First-principles data

When In_{Ti} in tetragonal Rb2Cu2TiS4 (space group P42/mcm) (1 out of 4) is calculated with r2SCAN, the length of lattice vector a is 5.619 Å, the cell length c is 13.34 Å, the avg. dopant–NN distance (4 neighbors) is 2.449 Å and the change in average atomic volume is 1.366 %.

We ran vdW-DF-cx on Fe_{Cu} in chalcopyrite copper aluminum selenide (1 out of 8) and found that its cell spin magnetic moment is 3.032 Bohr magnetons and its maximum local spin moment is 2.823 Bohr magnetons.

When InAlPSb (space group P3m1) is calculated with HSE06, the computed band-gap energy is 0.46 eV.

When a (010)-oriented surface of monoclinic HfZr2Cr2N5 (space group C2/m) (film 8.9 angstroms in thickness) is calculated with r2SCAN, the surface energy γ is 1.22 J m-2.

When MgCdZn2Se4 (space group Cm) is calculated with PBEsol, the volume per atom is 24.6 A^3/atom.

We ran HSE06 on Te substituting for S in BeCd3S4 (space group P-43m) (1 in 16) and found that its computed largest energy gap near the Fermi level is 2.378 eV and its computed HOMO-LUMO energy gap ΔE_HL is 2.378 eV.

When a (001)-oriented surface of orthorhombic AgSn2Bi (space group Cmcm) (film 8.5 angstroms in thickness) is calculated with GAM (remark: doubtful: it includes the strain energy of another functional's geometry), the surface energy γ is 0.36 J m-2.

When a (11-20)-oriented surface of hexagonal InVSe2 (space group P-6m2) (film 4.9 angstroms in thickness) is calculated with PBEsol, the mean density of states in a window of roughly ±0.2 eV centred on E_F is 0.432 states/eV per atom.